Computed values

Q: What does r2SCAN give for monoclinic Cr₃Te₂Se₂ [C2/m] (no spin)?
A: The density of states N(E) averaged over approximately E_F ± 0.4 eV is 1.035 states/eV per atom and the energy relative to the FM-initialized state is 1401 meV per Cr atom.

Task: estimate the r2SCAN result for tetragonal Cu₄Si (copper silicide) [I4/m] (+0.5% uniaxial strain along [110]).
Answer: cell parameter along the c axis 3.658 Å, density ρ 8.091 g cm⁻³, mean nearest-neighbor separation 2.474 Å, smallest first-neighbour distance of copper 2.471 Å and distance from Cu to its farthest first-shell neighbor 2.572 Å
Experiment gives unstrained Cu4Si (phase not stated) a density of 7.53 g/cm³.